Calculated properties

Task: estimate the HSE06 result for Cr3(P2O7)2 (space group P-1).
Answer: phonon MFP at 50% of cumulative κL at 300 K from the HSE06 Boltzmann transport equation 84.7 nm and HSE06-BTE ratio of four-phonon to total scattering for heat-conducting modes at T = 300 K 11.7 %

Task: estimate the Boltzmann equation in r²SCAN+rVV10 result for hafnium trisulfide (space group P2_1/m).
Answer: wave-like tunneling fraction of the lattice thermal conductivity at 300 K from the Boltzmann transport equation with r2SCAN 1.00 %, max/min LTC anisotropy at 300 K (DFT-r2SCAN + BTE) 15.05, lowest directional κL at 300 K (r2SCAN+vdW) 1.62 W/mK, mean fractional phonon linewidth ⟨Γ/ω⟩ at T = 300 K from vdW-corrected r²SCAN 1.3 % and isotropic average of the lattice thermal conductivity tensor at 300 K (Boltzmann transport, r2SCAN meta-GGA) 12.42 W/mK